First-principles data

scalar-relativistic MP2 predicts that an isolated pair of neutral Mo and W atoms (lowest electronic state found, spin-unrestricted) (remark: less sure, as one determinant describes the pair poorly; unlike r2SCAN's) has a N$_{α}$ − N$_{β}$ at R = 1.5 Å of 2 and a N$_{α}$ − N$_{β}$ at R = 2 Å of 2. scalar-relativistic CCSD(T) gives an isolated neutral F–Fe atom pair (for the lowest-energy unrestricted determinant found) (remark: unlike r2SCAN's) a N$_{α}$ − N$_{β}$ at R = 0.4 Å of 1. scalar-relativistic Hartree-Fock gives an isolated neutral Fe–Cu atom pair (for the lowest-energy unrestricted determinant found) (remark: unlike r2SCAN's) a N$_{α}$ − N$_{β}$ at R = 0.5 Å of 3 and a N$_{α}$ − N$_{β}$ at R = 1.2 Å of 5. scalar-relativistic r2SCAN gives an isolated pair of neutral H and Zr atoms (lowest electronic state found, spin-unrestricted) a N$_{α}$ − N$_{β}$ at R = 0.6 Å of 3, a N$_{α}$ − N$_{β}$ at R = 0.7 Å of 3, a N$_{α}$ − N$_{β}$ at R = 1.2 Å of 3, a N$_{α}$ − N$_{β}$ at R = 1.3 Å of 3, a N$_{α}$ − N$_{β}$ at R = 1.4 Å of 3 and a N$_{α}$ − N$_{β}$ at R = 1.5 Å of 3. scalar-relativistic r2SCAN gives an isolated pair of neutral In and Xe atoms (lowest electronic state found, spin-unrestricted) a N$_{α}$ − N$_{β}$ at R = 0.35 Å of 1, a N$_{α}$ − N$_{β}$ at R = 0.4 Å of 1, a N$_{α}$ − N$_{β}$ at R = 0.45 Å of 1, a N$_{α}$ − N$_{β}$ at R = 0.5 Å of 1, a N$_{α}$ − N$_{β}$ at R = 0.7 Å of 5 and a N$_{α}$ − N$_{β}$ at R = 0.8 Å of 3. scalar-relativistic r2SCAN gives an isolated neutral Co–Hf atom pair (for the lowest-energy unrestricted determinant found) a N$_{α}$ − N$_{β}$ at R = 0.3 Å of 5, a N$_{α}$ − N$_{β}$ at R = 0.35 Å of 5, a N$_{α}$ − N$_{β}$ at R = 0.4 Å of 5, a N$_{α}$ − N$_{β}$ at R = 0.45 Å of 3, a N$_{α}$ − N$_{β}$ at R = 0.5 Å of 3 and a N$_{α}$ − N$_{β}$ at R = 0.6 Å of 3. scalar-relativistic MP2 predicts that an isolated neutral Ti–Ba atom pair (for the lowest-energy unrestricted determinant found) (remark: less sure, as one determinant describes the pair poorly; unlike r2SCAN's) has a N$_{α}$ − N$_{β}$ at R = 1.4 Å of 2. scalar-relativistic Hartree-Fock gives an isolated neutral Sn–La atom pair (for the lowest-energy unrestricted determinant found) (remark: unlike r2SCAN's) a N$_{α}$ − N$_{β}$ at R = 0.6 Å of 5, a N$_{α}$ − N$_{β}$ at R = 0.8 Å of 5, a N$_{α}$ − N$_{β}$ at R = 2.4 Å of 3 and a N$_{α}$ − N$_{β}$ at R = 2.6 Å of 5.